Calculated properties

With r²SCAN, we obtain for CuRu$_{2}$Sn (P3) a volumetric mass density of 10.80 g/cm^3, an energy above the convex hull of competing phases of 92 meV atom⁻¹, an E$_{coh}$ per atom of 4.91 eV/atom and an electronic density of states at the Fermi level N(E$_{F}$) of 0.43 per eV per atom. With r2SCAN+U, we obtain for NaSr6Ni3O12 (R32) a volumetric mass density of 5.32 g/cm^3, an energy above the convex hull of competing phases of 15 meV atom⁻¹ and an electronic density of states at the Fermi level N(E$_{F}$) of 0.37 per eV per atom. With r2SCAN+U, we obtain for Mn$_{5}$O$_{8}$Zn$_{3}$ (Pmc2$_{1}$) a volumetric mass density of 4.88 g/cm^3 and an energy above the convex hull of competing phases of 9 meV atom⁻¹. With r2SCAN+U, we obtain for Li$_{6}$MnO$_{4}$ (Pnma) a volumetric mass density of 2.63 g/cm^3 and an energy above the convex hull of competing phases of 31 meV atom⁻¹. With r2SCAN+U, we obtain for GeNiO$_{5}$Pt (P$\bar{1}$) a volumetric mass density of 8.40 g/cm^3 and an energy above the convex hull of competing phases of 35 meV atom⁻¹. Calculations on CoRu$_{3}$ (P$\bar{3}$m1) with r²SCAN yield a volumetric mass density of 11.61 g/cm^3, an energy above the convex hull of competing phases of 82 meV atom⁻¹, an E$_{coh}$ per atom of 5.82 eV/atom and an electronic density of states at the Fermi level N(E$_{F}$) of 0.82 per eV per atom. With r²SCAN, we obtain for Ca2SmMgN3 (P4/mmm) a volumetric mass density of 4.23 g/cm^3 and an electronic density of states at the Fermi level N(E$_{F}$) of 0.01 per eV per atom. Calculations on Cu2V2O7 (Fdd2) with r2SCAN+U yield a volumetric mass density of 4.03 g/cm^3 and an energy above the convex hull of competing phases of 7 meV atom⁻¹. When it is measured, the density is 3.969 g/cm³ (α, single crystal, measured density). Calculations on RbBeSb (Pnma) with r2SCAN+rVV10 yield a volumetric mass density of 3.88 g/cm^3, an energy above the convex hull of competing phases of 29 meV atom⁻¹ and an E$_{coh}$ per atom of 2.85 eV/atom. With r2SCAN+rVV10, we obtain for Ga$_{2}$SiTe$_{5}$ (Imm2) a volumetric mass density of 5.35 g/cm^3, an energy above the convex hull of competing phases of 29 meV atom⁻¹ and an E$_{coh}$ per atom of 3.17 eV/atom. With r²SCAN, we obtain for Ni$_{5}$Tc$_{3}$Ti$_{8}$ (Pm$\bar{3}$m) a volumetric mass density of 7.24 g/cm^3, an energy above the convex hull of competing phases of 27 meV atom⁻¹, an E$_{coh}$ per atom of 5.43 eV/atom and an electronic density of states at the Fermi level N(E$_{F}$) of 0.84 per eV per atom. Calculations on AuCr$_{2}$O$_{4}$Sb (P2$_{1}$/c) with r2SCAN+U+rVV10 yield a volumetric mass density of 7.90 g/cm^3, an energy above the convex hull of competing phases of 51 meV atom⁻¹ and an electronic density of states at the Fermi level N(E$_{F}$) of 0.09 per eV per atom.